Computed values

According to GGA-PBEsol, the (010) surface of PtPdSi2 (space group P21/m) (5.3 Å film) has a surface energy of 1.71 J/m².
According to HSE06@PBE, Pb2P2S7 (space group C2) has a calculated band gap of 2.40 eV.